Calculated properties

compound & space group & functional & result \\
\hline
SrSn5Te6 & C2/m & r²SCAN+rVV10 shifted to the HSE06 gap & refractive index at 589 nm at 35° to the c axis 3.84; 589 nm refractive index along an indicatrix axis inclined at 55° to a 5.21; index of refraction along b at a wavelength of 589 nm 5.45 \\
C11H9F2N5OS & P-1 & r²SCAN + SOC & energy separation of the spin-split valence bands 0.00 meV; k-linear spin-splitting coefficient of the valence band 0.00 eV Å; conduction-band spin splitting 0.00 meV; CB spin-splitting coefficient α 0.00 eV Å \\
La$_{8}$RuRh$_{2}$Pt & P2/m & r2SCAN & plasma frequency 2.48 eV; Fermi-surface rms average of v$_{F}$ 3.01 ×10⁵ m/s; ρλ 25.8 ×10⁻¹⁶ Ω m²; minimum plasma frequency 2.38 eV; maximum plasma energy ħω_p 2.65 eV; ρ × λ (best axis) 23.0 ×10⁻¹⁶ Ω m² \\
CsLi2ErI6 & R-3 & r²SCAN+rVV10 & nearest-neighbour Li–I distance 2.97 Å; nearest-neighbour Er–I distance 2.99 Å; nearest-neighbour Cs–I distance 3.81 Å \\
Na$_{2}$LiAgSe$_{2}$ & Ibam & r2SCAN & electron effective mass 0.22 m_e \\
Ru$_{4}$GaAl$_{3}$ & Pmmm & r2SCAN & mean atoms-in-molecules (AIM) charge on Ru -1.67 e; mean atoms-in-molecules (AIM) charge on Ga 0.48 e; mean atoms-in-molecules (AIM) charge on Al 2.07 e \\
PdGe$_{2}$ & Pnnm & r2SCAN & CIELAB lightness 78; a* coordinate in CIELAB color space -2; yellowness (b*) -4; CIELAB chroma 4 \\
CuZn2(PO4)2 & P-1 & r2SCAN & magnetic moment per atom 0.0 Bohr magnetons per atom \\
PuMnGe & P6$_{3}$/mmc & r2SCAN & V/N 20 Å3/atom \\
calcium hexafluorophosphate (Ca(PF$_{6}$)$_{2}$) & P$\bar{4}$m2 & r²SCAN + SOC & E$_{g}$ (r2SCAN+SOC) 8.84 eV \\
CoPtP & P4/nmm & HSE06 & theoretical band gap including spin-orbit coupling 0.00 eV \\
CsGeAt3 & R3m & r²SCAN+rVV10 shifted to the HSE06 gap & zero-frequency electronic refractive index 2.93; clamped-ion dielectric permittivity ε(∞) 8.57; refractive index at 589 nm 3.37; long-wavelength birefringence 0.030; 589 nm birefringence 0.626; photon energy at which the direct absorption coefficient reaches 1 μm⁻¹ 0.86 eV \\
PbU3O8 & P-1 & r²SCAN+U & total spin magnetic moment with spin-orbit coupling 3.73 μB per formula unit \\
Zr$_{3}$Ti$_{2}$Al$_{4}$ & C2/m & r2SCAN & plasma frequency 1.71 eV; Fermi-surface rms average of v$_{F}$ 2.07 ×10⁵ m/s; ρλ 37.2 ×10⁻¹⁶ Ω m²; minimum plasma frequency 1.31 eV; maximum plasma energy ħω_p 1.88 eV; ρ × λ (best axis) 29.5 ×10⁻¹⁶ Ω m² \\
Y6BiSb2Te3 & C2/m & r²SCAN+rVV10 & orbital-resolved DOS at E$_{F}$ for Y 4d (eV⁻¹ per Y atom) 0.65; orbital-resolved DOS at E$_{F}$ for Bi 6s (eV⁻¹ per Bi atom) 0.005; orbital-resolved DOS at E$_{F}$ for Bi 6p (eV⁻¹ per Bi atom) 0.10; orbital-resolved DOS at E$_{F}$ for Sb 5s (eV⁻¹ per Sb atom) 0.004; orbital-resolved DOS at E$_{F}$ for Sb 5p (eV⁻¹ per Sb atom) 0.071; orbital-resolved DOS at E$_{F}$ for Te 5s (eV⁻¹ per Te atom) 0.005 \\
YPdGe2 & R-3m & r2SCAN & position of the highest-frequency peak in the germanium NQR spectrum 3.00 MHz \\